## ZrO<sub>2</sub> (Pca2₁) doped with Si at 6.25% of the cation sublattice, clamped to the polar phase's (111) plane at -2% biaxial strain, in its own lowest orientation, one quasi-random Zr30Si2O64 cell
r2SCAN+rVV10 results
remark: the best-oriented polar phase is strongly distorted
volume per cation site: 33.22 Å³
mean in-plane stress (positive if tensile): -7.1 GPa

## zinc blende GaN with Be on 18.8% of the cation sites and compensating vacancies on 6.25% of the N sites, stress-free, one quasi-random Ga39Be9N45 cell
r2SCAN+rVV10 results
volume per cation site: 21.72 Å³

## tetragonal (P42/nmc) HfO<sub>2</sub>:Mg with Mg at a cation-site fraction of 6.25% and compensating V_O at an O-site fraction of 3.12%, clamped to the polar phase's (111) plane at 0% biaxial strain, in its own lowest orientation, one quasi-random Hf30Mg2O62 cell
r2SCAN+rVV10 results
remark: the tetragonal cell is distorted, and is tetragonal only on average
volume per cation site: 32.72 Å³
mean in-plane stress (positive if tensile): -0.3 GPa

## Pca2₁ Hf<sub>0.5</sub>Zr<sub>0.5</sub>O<sub>2</sub>, stress-free, one quasi-random Hf16Zr16O64 cell, uniform polarization reversal with the polar and spacer layers swapping roles
r2SCAN+rVV10 results
remark: another path to the same state is lower
volume per cation site (at the transition state): 35.76 Å³
calculated band gap (at the transition state): 5.2 eV

## Ti-doped wurtzite Al<sub>0.67</sub>Sc<sub>0.33</sub>N with Ti on 12.5% of cation sites and charge-compensating vacancies on 4.17% of cation sites, stress-free, one quasi-random Al24Sc16Ti6N48 cell, uniform polarization reversal through the layered hexagonal structure
r2SCAN+rVV10 results
volume per cation site (at the transition state): 22.51 Å³
c/a ratio (at the transition state): 1.285
calculated band gap (at the transition state): 1.7 eV

## co-substituted orthorhombic HfO<sub>2</sub> (space group Pbcn, No. 60) with 12.5% Ta occupancy of the cation sites and 6.25% N occupancy of the anion sites, stress-free, one quasi-random Hf28Ta4O60N4 cell
r2SCAN+rVV10 results
volume per cation site: 36.17 Å³

## layered hexagonal GaN alloyed with Mg and Nb (4.17% and 2.08% of the cation sublattice, respectively), flat layers imposed, stress-free, one quasi-random Ga45Mg2NbN48 cell
r2SCAN+rVV10 results
volume per cation site: 22.33 Å³
c/a ratio: 1.414

## antipolar orthorhombic (Pbca) ZrO2 with Gd on 6.25% of the cation sites, Si on 3.12% of the cation sites and compensating vacancies on 1.56% of the O sites, stress-free, one quasi-random Zr29Gd2SiO63 cell
r2SCAN+rVV10 results
volume per cation site: 34.01 Å³